Task: estimate the r2SCAN ΔSCF result for an Ag dopant on a Cd site in CdTe (charge -1, atom: Cd with 4 Te at 2.80 to 2.85 Å, 4.6 Å from the defect) (remark: such values missed their lab check, which had only other elements).
Answer: Cd 3d XPS chemical shift relative to the defect-free host -0.31 eV, Cd 3d initial-state CLS vs. defect-free bulk -0.31 eV and ΔEB(Cd 3d) due to final-state effects (vs. the pristine host) 0.00 eV